First-principles data

Within r2SCAN+rVV10, Rb2PdS2 (space group Immm) is found to have a distance to the next valence band of 0.50 eV.
Sr3Pd2Sn3 (space group C2/m) was studied in r²SCAN, where its absorption of a small sphere in water (400 to 700 nm) equals 30 μm²/μm³ and its absorption of a small sphere in water (700 to 1350 nm) equals 6.8 μm²/μm³.
NaMgCuH4 (space group P2_1/m) was studied in r2SCAN + SOC, where its valence spin splitting equals 0.00 meV, its valence spin splitting coefficient α equals 0.00 eV Å, its conduction spin splitting equals 0.00 meV and its conduction spin splitting coefficient α equals 0.00 eV Å.
Sr2Pd6GeBi (space group C2/m) was studied in r²SCAN, where its electrons per atom (filled shells, Pd 4d) equals 9.5, its band centre from the Fermi level (filled shells, Pd 4d) equals -2.75 eV, its electrons per atom (filled shells, Ge 4s) equals 1.4, its band centre from the Fermi level (filled shells, Ge 4s) equals -9.30 eV, its electrons per atom (filled shells, Ge 4p) equals 2.9 and its band centre from the Fermi level (filled shells, Ge 4p) equals -3.32 eV.
Within r2SCAN+rVV10, Tl3Ce3SnS8 (space group R-3m) is found to have a sizes of spin moments (with spin-orbit coupling, Ce) of 0.83 μB and a net spin moment (with spin-orbit coupling) of 0.83 μB per formula unit.
La2Pd4Pt2Si (space group I4/mmm) was studied in r²SCAN, where its absorption of a small sphere in water (400 to 700 nm) equals 16 μm²/μm³ and its absorption of a small sphere in water (700 to 1350 nm) equals 5.5 μm²/μm³.
Within r2SCAN+rVV10, K4LiPa3Se8 (space group R-3m) is found to have a states at the Fermi level per eV per atom of its element (Pa 6d) of 0.55, a states at the Fermi level per eV per atom of its element (Pa 5f) of 1.43 and a states at the Fermi level per eV per atom of its element (Se 4p) of 0.045.
C-type VP3O9 (space group Cc) was studied in r2SCAN+U, where its elastic constant (C44) equals 47.8 GPa, its elastic constant (C55) equals 51.3 GPa, its elastic constant (C66) equals 59.9 GPa, its elastic constant (C15) equals -15.5 GPa, its elastic constant (C25) equals -0.3 GPa and its elastic constant (C35) equals 3.1 GPa.
Na2Au3TlAs2 (space group R-3m) was studied in r²SCAN, where its interband ε2 (0.5 eV) equals 8.6, its interband ε2 (0.75 eV) equals 8.7, its interband ε2 (1 eV) equals 12, its interband ε2 (1.25 eV) equals 15, its interband ε2 (1.5 eV) equals 16 and its interband ε2 (2 eV) equals 17.
Mg2Ni2Sn (space group C2/c) was studied in r²SCAN, where its reflectance (450 nm) equals 53 %, its reflectance (550 nm) equals 56 %, its reflectance (633 nm) equals 59 % and its reflectance (650 nm) equals 59 %.
Within r2SCAN+rVV10, Na4PbSi2Se6 (space group C2) is found to have a hole mass (at 12° from [101]) of 0.61 m_e, a hole mass (along b) of 1.9 m_e and a hole mass (at 18° from [10−1]) of 2.5 m_e.
Within r²SCAN, Ca2Pd6ZnB (space group R-3m) is found to have a volume of 17.6 Å³/atom.
Ca2NiIr (space group R3m) was studied in r2SCAN+rVV10, where its nearest neighbours (Ni–Ir) equals 2.36 Å, its nearest neighbours (Ca–Ir) equals 2.98 Å and its nearest neighbours (Ca–Ni) equals 2.98 Å.
Cs2K3TlBr6 (space group C2/m) was studied in r2SCAN+rVV10, where its mean Bader basin volume (Cs) equals 39.3 Å³, its mean Bader basin volume (K) equals 22.4 Å³, its mean Bader basin volume (Tl) equals 35.5 Å³ and its mean Bader basin volume (Br) equals 46.7 Å³.
Cs2Pu2ZrS6 (space group C2/m) was studied in r2SCAN+rVV10, where its formation energy equals -1.93 eV/atom.
Within HSE, KAsIF3 (space group P-1) is found to have a computed band gap of 4.55 eV.
Pd5Sb (space group Cmmm) was studied in r²SCAN, where its mean Bader charge (Pd) equals -0.14 e and its mean Bader charge (Sb) equals 0.72 e.
Within HSE, CsPuSF2 (space group Cmcm) is found to have a computed least direct gap of 1.04 eV.
Within r²SCAN, Rh4Zn2InGa (space group P4/mmm) is found to have a mean Bader charge (Rh) of -0.58 e, a mean Bader charge (Zn) of 0.48 e, a mean Bader charge (In) of 0.73 e and a mean Bader charge (Ga) of 0.63 e.
Sr3Cd8Ge4 (space group I4/mmm) was studied in r²SCAN, where its resistivity times mean free path along worst axis equals 117 ×10⁻¹⁶ Ω m².
Within HSE, Cr(NH3)4ICl2 (space group C2/m) is found to have a computed least direct gap of 4.15 eV and a computed band gap with spin-orbit coupling of 3.90 eV.
Within r²SCAN, CuAl (space group P2_1/m) is found to have an elastic constant (C11) of 221 GPa, an elastic constant (C12) of 97.8 GPa, an elastic constant (C13) of 75.2 GPa, an elastic constant (C22) of 142 GPa, an elastic constant (C23) of 77.3 GPa and an elastic constant (C33) of 253 GPa.
GdSBr (space group P21/c) was studied in r2SCAN+rVV10, where its band centre from the valence band top (filled shells, Br 4p) equals -2.44 eV.
TlNiTc2O8 (space group C2/m) was studied in r2SCAN+U, where its states at the Fermi level per eV per atom of its element (Tl 6s) equals 0.006, its states at the Fermi level per eV per atom of its element (Tl 6p) equals 0.077, its states at the Fermi level per eV per atom of its element (Ni 3d) equals 0.35, its states at the Fermi level per eV per atom of its element (Tc 4d) equals 0.89 and its states at the Fermi level per eV per atom of its element (O 2p) equals 0.20.